Simulation summary

Pt2Ag5H4 (No. 123) was studied in r2SCAN+D4, where its magnetic moment equals 0.0 μB/atom.
Sn2GeRuS4 (Cc) was studied in r²SCAN, where its magnetic moment equals 0.0 μB/atom.
Within r²SCAN, K3Ba4Sb3O (No. 63) is found to have a magnetic moment of 0.0 μB/atom.
Within r²SCAN, AgMn4O8 (P2/m) is found to have a magnetic moment of 0.1 μB/atom.
Within r2SCAN+rVV10, CNOF5 (No. 1) is found to have a magnetic moment of 0.0 μB/atom.
HfSnO3 (No. 160) was studied in HSE06, where its magnetic moment equals 0.0 μB/atom.
Sr2CaMn6O9 (No. 71) was studied in r2SCAN+U, where its magnetic moment equals 0.0 μB/atom.
CuTa3O8 (No. 14) was studied in r2SCANh, where its magnetic moment equals 0.0 μB/atom.
rutile-type ZrO2 (P42/mnm) was studied in r2SCAN+rVV10, where its magnetic moment equals 0.0 μB/atom.
Within r2SCAN+rVV10, Tl3SbS3 (No. 160) is found to have a magnetic moment of 0.0 μB/atom.
calcite CaCO3 (R-3c) was studied in r²SCAN, where its magnetic moment equals 0.0 μB/atom.
Within HSE06, AlSi3C3N (No. 156) is found to have a magnetic moment of 0.0 μB/atom.